compound, symmetry, theory, mixing energy relative to ZnS and MgS in the F-43m structure [meV/atom]
Mg3ZnS4, P-43m, GGA-PBEsol, 11.46